Boltzmann equation in the hybrid HSE06 predicts that spinel cobalt gallate (temperature: 300) (remark: without scattering by spins) has a HSE06 lattice thermal conductivity κ<sub>lat</sub> at 300 K, averaged over x, y and z of 23.93 W/(m·K), a lattice thermal conductivity along the least conductive direction at 300 K (BTE, HSE06) of 23.93 W/(m·K) and a highest-to-lowest directional ratio of lattice thermal conductivity κ<sub>l</sub> at 300 K obtained by solving the BTE with HSE06 of 1.00. In experiments on it, the thermal conductivity is 13.4 W/(m K) (spinel, single crystal, 298 K). Boltzmann equation in the hybrid HSE06 predicts that Ga2AlN3 (space group Cmc21) (temperature: 300) has a HSE06 lattice thermal conductivity κ<sub>lat</sub> at 300 K, averaged over x, y and z of 120.6 W/(m·K), a lattice thermal conductivity along the least conductive direction at 300 K (BTE, HSE06) of 114.99 W/(m·K), a highest-to-lowest directional ratio of lattice thermal conductivity κ<sub>l</sub> at 300 K obtained by solving the BTE with HSE06 of 1.09, an average phonon broadening relative to mode frequency at 300 K from the BTE with the HSE06 hybrid functional of 0.32 % and a fractional contribution of the wave-like channel to κ<sub>ph</sub> at T = 300 K (BTE, HSE06 force constants) of 0.10 %. Boltzmann equation in the hybrid HSE06 gives gadolinium oxyorthosilicate (space group No. 15) (temperature: 300) (remark: without scattering by spins) a HSE06 lattice thermal conductivity κ<sub>lat</sub> at 300 K, averaged over x, y and z of 3.1 W/(m·K), a lattice thermal conductivity along the least conductive direction at 300 K (BTE, HSE06) of 2.85 W/(m·K) and a highest-to-lowest directional ratio of lattice thermal conductivity κ<sub>l</sub> at 300 K obtained by solving the BTE with HSE06 of 1.13. When Gd2SiO5 (monoclinic, P21/c) is measured, the thermal conductivity is 4.5 W/(m K) (single crystal, 303 K, undoped). Boltzmann equation in the hybrid HSE06 predicts that VSiO3 (space group R-3) (temperature: 300) (remark: without scattering by spins) has a HSE06 lattice thermal conductivity κ<sub>lat</sub> at 300 K, averaged over x, y and z of 32.8 W/(m·K), a lattice thermal conductivity along the least conductive direction at 300 K (BTE, HSE06) of 31.65 W/(m·K) and a highest-to-lowest directional ratio of lattice thermal conductivity κ<sub>l</sub> at 300 K obtained by solving the BTE with HSE06 of 1.05.